According to scalar-relativistic CCSD(T), an isolated system of one neutral argon atom and one neutral platinum atom (lowest state identified, spin-unrestricted SCF) (remark: unlike r2SCAN's) has a net number of unpaired spins at a separation of 2.4 Å of 0.00 and a net number of unpaired spins at a separation of 2.6 Å of 0.00.

At the scalar-relativistic r2SCAN level, an isolated system of one neutral gallium atom and one neutral lutetium atom (lowest state identified, spin-unrestricted SCF) shows a net number of unpaired spins at a separation of 0.4 Å of 2, a net number of unpaired spins at a separation of 0.45 Å of 2, a net number of unpaired spins at a separation of 0.5 Å of 2, a net number of unpaired spins at a separation of 0.6 Å of 4, a net number of unpaired spins at a separation of 0.7 Å of 4 and a net number of unpaired spins at a separation of 0.8 Å of 4.

According to scalar-relativistic MP2, an isolated system of one neutral technetium atom and one neutral lanthanum atom (lowest state identified, spin-unrestricted SCF) (remark: unlike r2SCAN's) has a net number of unpaired spins at a separation of 0.7 Å of 2 and a net number of unpaired spins at a separation of 0.9 Å of 2.

According to scalar-relativistic ωB97M-V, an isolated pair of neutral Kr and Rh atoms (lowest electronic state found, spin-unrestricted) (remark: unlike r2SCAN's) has a net number of unpaired spins at a separation of 0.35 Å of 3, a net number of unpaired spins at a separation of 2.6 Å of 1, a net number of unpaired spins at a separation of 2.8 Å of 1 and a net number of unpaired spins at a separation of 3 Å of 1.

According to scalar-relativistic r2SCAN, a neutral Te atom interacting with a second neutral Te atom in vacuum (lowest state identified, spin-unrestricted SCF) has a net number of unpaired spins at a separation of 0.35 Å of 2, a net number of unpaired spins at a separation of 0.4 Å of 2, a net number of unpaired spins at a separation of 0.45 Å of 2, a net number of unpaired spins at a separation of 0.5 Å of 2, a net number of unpaired spins at a separation of 0.6 Å of 2 and a net number of unpaired spins at a separation of 0.7 Å of 4.

According to scalar-relativistic LDA, an isolated system of one neutral aluminum atom and one neutral silver atom (lowest state identified, spin-unrestricted SCF) (remark: unlike r2SCAN's) has a net number of unpaired spins at a separation of 1.3 Å of 0.00 and a net number of unpaired spins at a separation of 1.4 Å of 0.00.

At the scalar-relativistic r2SCAN level, an isolated system of one neutral beryllium atom and one neutral titanium atom (lowest state identified, spin-unrestricted SCF) shows a net number of unpaired spins at a separation of 1.3 Å of 0.00, a net number of unpaired spins at a separation of 1.4 Å of 0.00, a net number of unpaired spins at a separation of 1.5 Å of 4, a net number of unpaired spins at a separation of 1.6 Å of 4 and a net number of unpaired spins at a separation of 2.2 Å of 4.

According to scalar-relativistic MP2, an isolated pair of neutral Kr and Ru atoms (lowest electronic state found, spin-unrestricted) (remark: unlike r2SCAN's) has a net number of unpaired spins at a separation of 2.4 Å of 2.

At the scalar-relativistic r2SCAN level, an isolated pair of neutral Sc and Ti atoms (lowest electronic state found, spin-unrestricted) shows a net number of unpaired spins at a separation of 1.1 Å of 3, a net number of unpaired spins at a separation of 1.2 Å of 3, a net number of unpaired spins at a separation of 1.3 Å of 1, a net number of unpaired spins at a separation of 1.4 Å of 1, a net number of unpaired spins at a separation of 1.5 Å of 1 and a net number of unpaired spins at a separation of 1.6 Å of 1.

At the scalar-relativistic ωB97M-V level, an isolated pair of neutral Ne and Ga atoms (lowest electronic state found, spin-unrestricted) (remark: unlike r2SCAN's) shows a net number of unpaired spins at a separation of 0.25 Å of 1.

According to scalar-relativistic MP2, an isolated system of one neutral calcium atom and one neutral manganese atom (lowest state identified, spin-unrestricted SCF) (remark: unlike r2SCAN's) has a net number of unpaired spins at a separation of 1.5 Å of 1 and a net number of unpaired spins at a separation of 1.6 Å of 1.

According to scalar-relativistic r2SCAN, an isolated system of one neutral carbon atom and one neutral sulfur atom (lowest state identified, spin-unrestricted SCF) has a net number of unpaired spins at a separation of 0.35 Å of 2, a net number of unpaired spins at a separation of 0.4 Å of 2, a net number of unpaired spins at a separation of 0.45 Å of 2, a net number of unpaired spins at a separation of 0.5 Å of 2, a net number of unpaired spins at a separation of 0.6 Å of 2 and a net number of unpaired spins at a separation of 0.7 Å of 2.